Simulation summary

transition-state theory on rev-vdW-DF2//r2SCAN+rVV10 (no better than guessing on published processes) gives the initial uptake of HfI4 after the inhibitor bis(dimethylamino)dimethylsilane (100 Pa; a layer with a one-molecule gap in each cell wherever it stays) on bare Cu(111) vs. a-HfO2 (6.7 OH/nm²) (precursor at 10 Pa) (remark: this method missed its lab check on sticking probabilities; first steps on ideal surfaces, not a film's selectivity; one patch of a glass that a learned potential made; this approach missed its lab check on selectivity; uptake on Cu(111) may be too high; uptake on HfO2 is rough) a log10 uptake rate on Cu(111) minus log10 uptake rate on HfO2 at 150 °C of 0.0, a log10 uptake rate on Cu(111) minus log10 uptake rate on HfO2 at 250 °C of 0.0 and a log10 uptake rate on Cu(111) minus log10 uptake rate on HfO2 at 350 °C of -0.6.